Simulation summary

RbCdInI4 in P21/m / r2SCAN+rVV10 / energy above the ground-state hull: 37 meV/atom / atomisation energy per atom: 2.44 eV atom⁻¹ / ρ: 4.64 g/cc / formation energy with SOC: -0.903 eV atom⁻¹